{"formula": "InSc2Y2N5", "sg": "C2/m", "case": "(100) surface plane, 14.4 Å film", "xc": "HSE06", "VBM depth below vacuum [eV]": 3.11}
{"formula": "FeMn3Li4As4O16", "sg": "Pm", "xc": "WC", "remark": "not the ground state", "magnetic moment [μB/atom]": 0.68}
{"formula": "SnPtS2Se2", "sg": "C2/m", "case": "sheet, 1 layer", "xc": "LDA", "electron affinity (EA) [eV]": 5.01}
{"formula": "Al2PAs", "sg": "R-3m", "case": "(11-20) surface, 16.4 Å film", "xc": "r²SCAN", "remark": "doubtful: it includes the strain energy of another functional's geometry", "surface energy [J/m2]": 0.84}
{"formula": "WTaGe2Si2", "case": "slab cut parallel to the (100) plane, about 8 Å thick (on the ordered crystal's own axes)", "xc": "PBE", "workfunction [eV]": 4.32}
{"formula": "zinc-blende GaAs", "sg": "F-43m", "xc": "MACE-MPA-0+D3(BJ) (machine-learned potential)", "enthalpy of formation [eV atom⁻¹]": -0.32, "measured": "formation enthalpy = -17 kcal/mol, or -0.369 eV/atom (298 K)"}
{"formula": "monoclinic Nb6C5", "case": "(110) surface plane, 13.6 Å film", "xc": "SevenNet-0 (machine-learned potential)", "surface energy [J/m2]": 2.28}
{"formula": "AlGaAs2", "sg": "Cm", "case": "(010) surface plane, 8.0 Å film", "xc": "PBEsol", "surface energy [J/m2]": 0.66}
{"formula": "rock-salt LaAs", "case": "(001) surface plane, 9.2 Å film", "xc": "revPBE", "workfunction [eV]": 3.35}
{"formula": "PbInTe2", "sg": "R-3m", "xc": "PET-OMAD-S (machine-learned potential)", "remark": "without LO-TO splitting", "highest-frequency Γ mode without LO–TO splitting [cm-1]": 112}
{"formula": "inverse Heusler AlCoMn2", "case": "(110) surface plane, 8.0 Å film", "xc": "PBE+D2", "remark": "doubtful: it includes the strain energy of another functional's geometry", "surface energy [J/m2]": 3.29}
{"formula": "Pt5CoFe4", "sg": "P4/mmm", "case": "(110) surface plane, 3.8 Å film", "xc": "PBEsol", "workfunction [eV]": 5.16}
{"formula": "Cd6S5Se", "sg": "P3m1", "case": "Ag dopant on a Cd site (site 3 of 6), 16.7% Ag", "xc": "PBE0", "remark": "doubtful", "net spin magnetisation per cell [μB]": 0.254, "largest atomic spin magnetic moment [μB]": 0.102}
{"formula": "Nb5CN4", "sg": "I4/m", "case": "(110) surface plane, 4.9 Å film", "xc": "PBE", "workfunction [eV]": 3.50}
{"formula": "ZnMnOTe", "sg": "P3m1", "case": "(11-20) surface plane, 5.9 Å film", "xc": "PBE", "surface energy [J/m2]": -0.02}
{"formula": "NiFe2Ru", "sg": "P4/mmm", "xc": "PBE", "volume [Å³/atom]": 12.3}
{"formula": "Li3Ga2", "sg": "R-3m", "case": "(0001) surface, 9.2 Å film", "xc": "MS2", "average DOS within approximately ±0.2 eV of the Fermi level [states/eV per atom]": 0.463}
{"formula": "Ti", "sg": "Fm-3m", "case": "(001) surface plane, 8.2 Å film", "xc": "CHGNet 0.3.0 (machine-learned potential)", "surface energy [J/m2]": 0.83, "measured": "Ti (phase not stated): mean surface energy = 1.69 J/m² (at melting point)"}
{"formula": "Li2TaNbO6", "sg": "R3", "case": "neutral Ta-on-Nb antisite, 40-atom cell, from the pure elements", "xc": "PBE", "remark": "doubtful", "E_f [eV]": -0.59}
{"formula": "TaTiSi2", "sg": "Immm", "case": "(100) surface plane, 3.5 Å film", "xc": "PBEsol", "workfunction [eV]": 3.73}
{"formula": "MnBi2Se2Te2", "sg": "R-3m", "xc": "MACE-MPA-0+D3(BJ) (machine-learned potential)", "softest optical mode frequency at q = 0 (negative if unstable) [cm-1]": 33.72}
{"formula": "Al2AsSb", "sg": "R3m", "case": "(11-20) surface plane, 8.4 Å film", "xc": "WC", "remark": "doubtful: it includes the strain energy of another functional's geometry", "surface energy [J/m2]": 0.62}
{"formula": "BiAgK2", "sg": "Cmcm", "case": "Ge dopant on a Bi site, 25% Ge", "xc": "PBE", "net spin magnetisation per cell [μB]": 1, "largest atomic spin magnetic moment [μB]": 0.225}
{"formula": "CeHfN2", "case": "(110) film, about 7 Å thick ({100} on the underlying cubic axes), with Lu for the outermost Ce", "xc": "PBEsol", "remark": "doubtful", "workfunction [eV]": 2.41}